r2SCAN+rVV10 run on cesium potassium americium chloride (Cs2KAmCl6) (Fm-3m) finished: energy above the hull (EAH) = 30 meV per atom, cohesive energy E_c = 3.67 eV per atom, D_calc = 3.59 g/cc, ΔH_f (incl. SOC) = -2.390 eV per atom
r2SCAN+U run on Fe10O9F11 (P1) finished: energy above the hull (EAH) = 23 meV per atom, D_calc = 4.53 g/cc